Computed values

A two-dimensional structure of ZnHgTi2O4Cl4 was studied in LDA (remark: doubtful: it includes the strain energy of another functional's geometry), where its mixing energy relative to isostructural ZnTiO2Cl2 and HgTiO2Cl2 sheets equals 3.183 meV/atom.